According to r2SCAN meta-GGA, ScZr3Ge2 (space group P-4m2, tetragonal) has an E_f of -0.72 eV per atom.